First-principles data

H segregated at the Σ5 (310)[001] symmetric tilt grain boundary in fcc Rh, one solute atom per 0.91 nm² by RPBE (remark: only its sign in r2SCAN was checked against measurements) => free-surface minus interface segregation energy per solute atom (Rice-Wang, negative = embrittling), with the most stable site on either fracture surface -0.48 eV
W→Ni substitution (W in place of Ni) at the Σ3 (111)[1-10] symmetric tilt GB in CsCl-structure NiAl, one solute atom per 0.57 nm² by r²SCAN (remark: not checked against measurements) => free-surface minus interface segregation energy per solute atom (Rice-Wang, negative = embrittling), with the most stable site on either fracture surface -0.24 eV, change in the Griffith work of interfacial separation due to the solute (most stable site on either fracture surface) -0.07 J m⁻², fracture-surface segregation energy, lowest over the sites of both surfaces, relative to substitutional solute in bulk NiAl (negative = attractive) -0.74 eV